DFT results

1. reaction of W(CH3)6 with CH3OH to form W(CH3O)(CH3)5 and CH4 in the gas phase: PBE0-D3(BJ)//ωB97X-D3(BJ) (remark: the same calculation in ωB97M-V missed its lab check on activation energies) activation enthalpy ΔH‡ at 298 K for the singlet pathway from isolated reactants 40.9 kJ/mol
2. a 2-atom W cluster on hydroxylated monoclinic HfO2(-111), with 2.3 terminal OH and 2.3 bridging OH per nm², lowest form found, unreacted with the surface: HSE06+D3(BJ)//r²SCAN+rVV10 (remark: the same calculation in r2SCAN+rVV10 missed its lab check; rests on an intact structure that is metastable against reacting with the surface) energy released per atom when isolated adatoms aggregate into the cluster (positive if exothermic) 1.22 eV, energy to remove one atom from the cluster as an isolated adatom 2.43 eV, per-atom atomization energy of the supported cluster, to free atoms and the bare surface 3.55 eV
3. a-GaZnO (Ga:Zn = 2:1), Ga atom (with a share of the trapped electrons; neighbours O at 1.86, 1.88 and 2.03 Å; nearest metal Ga at 2.39 Å; 1.89 Å from the defect) at an O vacancy (charge 0; the missing O was bonded to 3 Ga; nearest metals Ga at 1.4 Å, Ga at 1.9 Å, Ga at 2.7 Å, Zn at 3.2 Å and Ga at 3.5 Å): r²SCAN ΔSCF (remark: not checked against measurements; a learned potential made the glass) E_B(Ga 2p) − ⟨E_B(Ga 2p, defect-free film)⟩ -0.64 eV
4. amorphous Ga2O3 (a-Ga2O3), O atom (neighbours Ga at 1.85 Å (which has 4 O), Ga at 1.91 Å (5 O), Ga at 1.96 Å (5 O); 2.31 Å from the defect) at an O vacancy (charge +2; the missing O was bonded to 4 Ga; nearest metals Ga at 2.1 Å, Ga at 2.2 Å, Ga at 2.3 Å, Ga at 2.5 Å and Ga at 3.4 Å): HSE06 on r²SCAN geometries (remark: such values missed their lab check; a learned potential made the glass) ¹⁷O quadrupolar coupling constant C_Q 6.50 MHz, electric field gradient asymmetry parameter 0.72
5. a-SiC:H with 42 at.% H (modeled as Si40C44H60), reaction Si-Si + H2S → Si-SH + H-Si of one molecule with one Si-Si bond, one typical site, d(Si–Si) = 2.31 Å, attacked Si coordination 1 H + 2 C + 1 Si, leaving Si coordination 2 C + 2 Si, angles to the bond at the leaving atom 103°, 113°, 114°: r²SCAN+rVV10 (remark: the glass is a bond-switching model) ZPE correction to the energy of the unreacted molecule next to the bond (relative to the free gas and bare glass) 0.09 eV, ZPVE contribution to the reaction energy ΔE_r (w.r.t. the gas-phase reactant and guest-free glass) 0.10 eV
6. BAs in F-43m, [100] tensile test under a steady hydrostatic tensile preload of 2 GPa, otherwise free to deform, stress and strain zeroed after preloading: r²SCAN volume strain ε_V in tension at ε = 15% 12.2 %, volume strain ε_V in tension at ε = 17.5% 14.8 %, volume strain ε_V in tension at ε = 20% 17.5 %, volume strain ε_V in tension at ε = 22.5% 20.5 %, volume strain ε_V in tension at ε = 25% 23.4 %, volume strain ε_V in tension at ε = 27.5% 26.2 %
7. wurtzite AlN, complex of a C-for-N substitution and a Mg-for-Al substitution, charge 0, spin 1, about Cs symmetry, nucleus: N with 3 Al at 1.84 to 1.87 Å and 1 Mg at 1.99 Å, 3.33 Å from the atom with the most spin, mean of 2 alike: HSE (remark: the ground state is unsure) a_iso(¹⁴N) 1.59 MHz, ¹⁴N anisotropic hyperfine constant b (A∥ = a + 2b) 1.15 MHz, ¹⁴N quadrupole coupling constant e²qQ/h -0.48 MHz, asymmetry parameter η 0.67, Voronoi atomic spin population ρ 0.039 electrons, s-projected spin magnetization within the atom's PAW sphere 0.002 electrons
8. the reaction 2 Co(iPr-amd)2(g) + 1/2 Si2Cl6(g) → Co2Si(s) + 7/2 CH3CH(CH3)NC(CH3)NC(CH3)CH3(g) + CH3CHCH2(g) + 1/2 CH3CN(g) + 3 HCl(g) + 1/2 NH3(g), iPr-amd: N,N'-diisopropylacetamidinate: r²SCAN+rVV10//rev-vdW-DF2 (remark: this method missed its lab check, putting depositions too far uphill) ΔE_elec of reaction 4.47 eV, reaction Gibbs energy at 200 °C with all gaseous species at partial pressures of 1 bar -1.11 eV, reaction Gibbs energy at 300 °C with all gaseous species at partial pressures of 1 bar -2.13 eV, reaction Gibbs energy at 400 °C with all gaseous species at partial pressures of 1 bar -3.15 eV
9. fluorinated bixbyite Y2O3(111), with 3.1 F per nm², reaction Y* + TMEDA(g) → Y(TMEDA)* (TMEDA = tetramethylethylenediamine) at a top Y atom (originally bonded to 3 O and 3 F), 1.94 nm² cell: rev-vdW-DF2//r²SCAN+rVV10 (remark: not checked against measurements) reaction energy for uptake of the ligand -0.87 eV
10. AlGa7As8 in F-43m, O interstitial, ordered alloy, under the most favorable growth conditions for the defect, Δμ_O = -4.68 eV relative to the elemental phase: r²SCAN with HSE06 band edges (remark: a lower state may be missing; not checked against measurements) defect formation energy at the valence band maximum (q = 0) 3.11 eV, defect formation energy at the valence band maximum (q = -2) 5.66 eV, ΔH_f (E_F = E_VBM + E_g/2) 3.11 eV
11. reaction Ru(chd)(CO)3(g) + 1/2 O2(g) → Ru(s) + C6H6(g) + 3 CO(g) + H2O(g), chd: 1,3-cyclohexadiene: RPBE//rev-vdW-DF2 (remark: this method missed its lab check, putting depositions too far uphill) ΔE_elec of reaction -0.20 eV, reaction Gibbs energy at 200 °C with all gaseous species at partial pressures of 1 bar -2.81 eV, reaction Gibbs energy at 300 °C with all gaseous species at partial pressures of 1 bar -3.31 eV, reaction Gibbs energy at 400 °C with all gaseous species at partial pressures of 1 bar -3.80 eV
12. MgZnO2(Pmc21):Ta_Mg 6.25%, 1.3×10²¹ cm⁻³, ordered alloy, periodic array of neutral dopants, at the undoped r2SCAN lattice, site symmetry 1, no spin-orbit coupling: LAK on r²SCAN geometries (remark: the same calculation in HSE06 missed its lab check; another form is close in energy, and other methods may prefer it) Fermi level position above the VBM 4.036 eV, blue shift of the absorption edge 1.194 eV, electron conductivity effective mass 0.642 m₀, bare plasma energy 1.69 eV
13. a-In–Ga–Zn–O with cation ratio In:Ga:Zn = 3:1:1, O atom (bonded to 2 In and 1 Ga; 2.59 Å from the defect) at interstitial H (charge -1; as H on metal; nearest metals In at 1.8 Å, In at 2.3 Å, In at 2.7 Å, In at 3.0 Å and Ga at 3.2 Å): HSE06 on r²SCAN geometries (remark: such values missed their lab check; a learned potential made the glass; usually not the lowest form at this charge) ¹⁷O quadrupolar coupling constant C_Q 5.55 MHz
14. interstitial F in amorphous Ga-Zn oxide (Ga:Zn = 1:1), at a site where it rests at charge -1 as a fluoride ion, with F bonded to Ga at 1.85 Å, Zn at 2.06 Å, Fermi level at the conduction band minimum, against ½F2: HSE (remark: a learned potential made the glass; not checked against measurements; one site in one model) formation energy of the defect in the -1 charge state -3.52 eV
15. ZrB2 in P6/mmm, Ta on Zr's site: r²SCAN Ta Bader charge 1.46 e, atomic magnetic moment of tantalum 0 μ_B, V_rel -4.2 Å³, nearest Ta–B separation 2.52 Å, nearest Ta–Zr separation 3.16 Å
16. N(CH3)2 adsorbed on Al/Ru-terminated RuAl(110), A = 1.01 nm²: rev-vdW-DF2 work function Φ at 1.0 nm⁻² 4.33 eV, average Bader charge per adsorbate at a coverage of 1.0 nm⁻² -0.63 e, work function Φ at 2.0 nm⁻² 3.95 eV, average Bader charge per adsorbate at a coverage of 2.0 nm⁻² -0.65 e, work function Φ at 3.0 nm⁻² 3.61 eV, average Bader charge per adsorbate at a coverage of 3.0 nm⁻² -0.67 e
17. beta-Si3N4, Tc-for-Si substitution, charge -2, spin 1/2, about C1 symmetry, nucleus: Tc with 5 N at 1.96 to 2.45 Å, part of the defect and with the most spin: r²SCAN on HSE06 geometries (remark: transition-metal guests' couplings missed their lab check; the orbital term is left out, and may be large) ⁹⁹Tc Fermi-contact hyperfine constant -260 MHz, ⁹⁹Tc dipolar hyperfine constant b (A∥ = a + 2b) -96.7 MHz
18. non-crystalline La2O3, one He atom, most stable site in a single supercell, center 2.68 Å from the nearest unperturbed host atom, shortest guest–host distance d(He–O) = 2.75 Å, static: r²SCAN+rVV10 (remark: a learned potential made the glass) net Bader charge of the helium atom -0.04 e, max. glass-atom displacement 0.08 Å, glass strain energy 0.01 eV
19. Mg_1 on Rh(111), unreacted with the surface: GGA-PBEsol (remark: the same calculation in r2SCAN+rVV10 missed its lab check) binding energy relative to the free atom (positive = bound) 2.74 eV
20. Hf(NH2)I3* → Hf(HI)(NH)I2* on Hf/N-terminated HfN(100): harmonic transition-state theory on rev-vdW-DF2 (remark: this method missed its lab check on barriers) base-10 logarithm of the forward reaction rate constant in s⁻¹ at 200 °C -14.3, base-10 logarithm of the forward reaction rate constant in s⁻¹ at 300 °C -9.3, base-10 logarithm of the forward reaction rate constant in s⁻¹ at 400 °C -5.7, decadic logarithm of the backward rate coefficient in s⁻¹ at 300 °C 8.9
21. reaction Ir(MeCp)(cod)* + O* → Ir(MeCp)* + cyclo[CH(O)CH2CH2CHCHCH2CH2CH]* on Ir(100), cod: 1,5-cyclooctadiene: harmonic transition-state theory on RPBE//rev-vdW-DF2 (remark: the path may rise further; only an estimate, as no saddle converged; further bonds break past the saddle) 200 °C forward rate constant per site at unit coverages, log10(k/s⁻¹) -6.5, 300 °C forward rate constant per site at unit coverages, log10(k/s⁻¹) -2.8, 400 °C forward rate constant per site at unit coverages, log10(k/s⁻¹) -0.3, log10 of the site-normalized backward rate constant in s⁻¹ at unit coverages, 300 °C -20.1
22. h-BN in P6_3/mmc, Al-for-B substitution, at the measured lattice, charge -1, spin 1/2, about Cs symmetry, nucleus: N with 2 B at 1.41 Å and 1 Al at 1.78 Å, 3.63 Å from the atom with the most spin, mean of 2 alike: r²SCAN on HSE06 geometries (remark: this charge is never the stable one) ¹⁴N quadrupole coupling constant e²qQ/h -2.04 MHz, Voronoi atomic spin population ρ 0.008 electrons
23. zinc-blende GaP in F-43m, Pd-for-Ga substitution, spin magnetic moments of 2 and 3 μB in charge states +1 and 0, respectively: r²SCAN (remark: the spin is unsure; from an extrapolated curve; such barriers missed their lab check, and real ones can be far lower) classical activation energy for hole capture at charge 0, from the CC diagram 0.00 eV
24. Ge in Fd-3m, B dopant on the Ge lattice site at the Shockley partial with 90° between its line and Burgers vector, Burgers vector 1/6⟨112⟩, line along ⟨110⟩, glide plane (111), core structure: glide set, with the single-period reconstruction, one defect per 16.1 Å of line: r²SCAN (remark: this method missed its lab check in Si) segregation energy to the dislocation for charge state -1, sign chosen so that positive means attraction 0.40 eV
25. elementary step Si3H8(ads) → SiH3SiHSiH3(ads) + H(ads) on CH2CHCH2-precovered (2.9 nm⁻²) δ-Ni2Si(100) with Ni termination, indexed in the b < a < c setting, A = 1.05 nm²: harmonic transition-state theory on RPBE//rev-vdW-DF2 (remark: the layer rearranges into a higher form than its reference, and a lower one may exist; an adsorbate has partly split; it may split as it lands) base-10 logarithm of the forward reaction rate constant in s⁻¹ at 200 °C 10.6, base-10 logarithm of the forward reaction rate constant in s⁻¹ at 300 °C 11.1, base-10 logarithm of the forward reaction rate constant in s⁻¹ at 400 °C 11.4
26. Mg in the core of the Σ13 (431)[-111] STGB in FCC Cu, replacing Cu, 1.02 solute atoms per nm²: PBEsol + Landauer transport (remark: the same calculation in r2SCAN missed its lab check on pure metals' clean boundaries; may not be converged) increase in resistance-area product over the clean boundary -0.003 fΩ m², Sharvin-corrected specific resistance 0.138 fΩ m², mean reflection coefficient for electrons 13.8 %, Landauer–Büttiker conductance per unit area 0.9984 ×10¹⁵ S/m²
27. gaseous HfCl2F2: ωB97X-D3(BJ) molecular dipole moment 0.01 D
28. gas-phase reaction AuMe3(NH3) → AuMe3 + NH3: ωB97M-V//PBE0-D3(BJ) (remark: this method missed its lab check) reaction free energy at 700 K and 1 bar 5 kJ/mol
29. bixbyite In2O3 in Ia-3, Au-for-In substitution, charge +1, spin 1/2, on the In site with 6 O at a mean 2.18 Å, about Ci symmetry, nucleus: In with 6 O at 2.12 to 2.27 Å, 3.35 Å from the atom with the most spin, mean of 2 alike: r²SCAN on HSE06 geometries (remark: this charge is never the stable one; the isotropic part lacks core polarization) ¹¹⁵In isotropic hyperfine constant -11.9 MHz, b(¹¹⁵In) (A∥ = a + 2b) 0.09 MHz
30. amorphous Ga-Zn oxide (Ga:Zn = 1:2), O atom (neighbours Zn at 1.87 Å (which has 3 O), Zn at 2.01 Å (4 O), Zn at 2.03 Å (3 O), Zn at 2.03 Å (5 O); 2.61 Å from the defect) at an O vacancy holding one H (charge +1; as H on metal; the missing O was bonded to 4 Zn; nearest metals Zn at 1.7 Å, Zn at 1.9 Å, Zn at 2.1 Å, Zn at 2.4 Å and Zn at 3.4 Å): HSE06 on r²SCAN geometries (remark: such values missed their lab check; a learned potential made the glass) ¹⁷O quadrupolar coupling constant C_Q -3.35 MHz, electric field gradient asymmetry parameter 0.71
31. SiO2 layer on Si0.75Ge0.25(110) strained to match silicon in-plane, Si dangling bond (backed by three Si, a centre of the Pb family) near the interface, 0.7 Å into the Si0.75Ge0.25 from interface 2, total charge 0, reaction: Si• + H2O → Si-OH + H: RPBE + transition-state theory with a kT/h prefactor (remark: one path at one site in one model; the bonds that change differ from those named; the released atom ends up bonded, not free; the products have a lower arrangement; not checked against measurements) log10(k_rev/s⁻¹) with zero-point energy correction at 125 °C 7.0, log10(k_rev/s⁻¹) with zero-point energy correction at 400 °C 9.6
32. amorphous Al2O3 on amorphous In3GaZn2O8, Al atom (bonded to 5 O at 1.74 to 2.06 Å; 3.5 Å from the defect's centre; 2.1 Å into the amorphous Al2O3 from the interface) at an O vacancy with added S (charge +4; 1.3 Å into the amorphous In3GaZn2O8 from the interface) in a stack: r²SCAN ΔSCF on HSE06 geometries (remark: atoms' shifts narrowly missed their lab check; one small model of the interface; includes a wider rearrangement of the stack; atoms move off their sites; the passivant doesn't stay bonded at the defect; the frozen core made Al's shifts 12% off in test molecules) ΔE_B(Al 2p) relative to the same atom in the defect-free system 1.25 eV